DFT results

We ran r2SCAN on orthorhombic Au<sub>7</sub>Cu<sub>2</sub>Pd<sub>3</sub> [Fmmm] and found that its interband ε<sub>2</sub> averaged over 800–2500 nm is 14.

We ran r2SCAN on tetragonal Ru<sub>3</sub>Ti<sub>2</sub>Y [P4/mmm] and found that its interband ε<sub>2</sub> averaged over 800–2500 nm is 20.